{"formula": "wurtzite GaN", "case": "+4.5% shear strain between [1-100] and [11-20]", "xc": "DFT-LDA", "lowest optical-branch frequency at the BZ center (negative for an imaginary mode) [cm⁻¹]": 134.1}
{"formula": "hexagonal OZn", "sg": "P63mc", "xc": "GGA-PBEsol", "remark": "without LO-TO splitting", "highest-frequency Γ mode without LO–TO splitting [cm⁻¹]": 541}
{"formula": "body-centered cubic Mo", "case": "-1.6% biaxial strain in the (110) plane", "xc": "PBEsol+DMFT", "max. long-lived d moment (PM state) [Bohr magnetons]": 0.074, "highest instantaneous on-site magnetic moment of the d electrons [Bohr magnetons]": 1.742, "quasiparticle mass renormalization": 1.097}
{"formula": "monoclinic GeHfN4Sn2", "sg": "Cm", "case": "+2% uniaxial strain along [010]", "xc": "RS-DDH", "calculated lowest direct band-gap energy E_dir [eV]": 2.326}
{"formula": "Mg3SiO", "sg": "Pm-3m", "xc": "MACE-MPA-0 (machine-learned potential)", "lowest optical-branch frequency at the BZ center (negative for an imaginary mode) [cm⁻¹]": 169.8}
{"formula": "tetragonal Cl2K4O", "sg": "I4/mmm", "xc": "DFT-LDA", "volume per atom [Å3/atom]": 27}
{"formula": "monoclinic As2Fe2O7", "sg": "C2/m", "xc": "HSE12s", "remark": "doubtful: it relaxed to a cell whose proportions differ from the given one's by over 8%", "volume per atom [Å3/atom]": 12}
{"formula": "orthorhombic Pt3Ti5", "sg": "Cmmm", "xc": "GGA-PBEsol", "bulk modulus K [GPa]": 185}
{"formula": "rhombohedral CLiNO", "sg": "R-3", "xc": "vdW-DF3-opt1", "volume per atom [Å3/atom]": 13}
{"formula": "Zr7Au", "sg": "P4/mmm", "xc": "AM05", "volume per atom [Å3/atom]": 21}
{"formula": "trigonal Bi2CaO6", "sg": "P-31m", "xc": "GGA-PBEsol", "electron effective mass m* [m_0]": 0.34}
{"formula": "tetragonal MgPd6Y", "sg": "P4/mmm", "case": "on the lattice of CaMgPd6", "xc": "GGA-PBEsol", "electron-phonon resistivity at 300 K [μΩ cm]": 16}